First-principles data

(100) cleavage through a layer of substitutional V on Mo sites in molybdenum (Mo) in Im-3m, #229 (V areal density 2.52 nm⁻², i.e. 1 per 4 in-plane primitive cells, uncharged cell, interlayer spacing 1.58 Å at the cut) was studied in RPBE on rescaled r²SCAN geometries (remark: not checked against measurements; may be of another magnetic state), where its change in work of separation per V solute atom vs. the undoped crystal, without surface relaxation equals -0.09 eV, its maximum traction under rigid separation (estimated at the r2SCAN peak-traction opening) equals 38.3 GPa and its peak traction change Δσ_max/σ_max,0 relative to the pure crystal (estimated at the r²SCAN peak opening) equals 3.0 %.
Within PBEsol on rescaled r²SCAN geometries, (100) cleavage through a layer of substitutional V on Ti sites in titanium(III) nitride (TiN) in Fm-3m, #225 (1 V per 4 primitive 2D cells (2.79 nm⁻²), neutral cell, cleavage plane between layers 2.12 Å apart, both faces expose Ti and N) (remark: not checked against measurements; may be of another magnetic state) is found to have a change in work of separation per V solute atom vs. the undoped crystal, without surface relaxation of 0.22 eV, a maximum traction under rigid separation (estimated at the r2SCAN peak-traction opening) of 34.8 GPa and a peak traction change Δσ_max/σ_max,0 relative to the pure crystal (estimated at the r²SCAN peak opening) of 3.9 %.